Computed values

| Formula | Symmetry | Method | Volume [Å³/atom] |
|---|---|---|---|
| cubic MgAu$_{2}$Al | Fm$\bar{3}$m, cubic | r²SCAN | 17 |
| CaS3 | Aea2 | GGA-PBEsol | 21 |
| trigonal MoCu$_{2}$Au$_{2}$ | P$\bar{3}$m1, trigonal | rev-vdW-DF2 | 15 |
| orthorhombic In$_{5}$P$_{4}$Sb | Imm2, orthorhombic | GGA-PBEsol | 27 |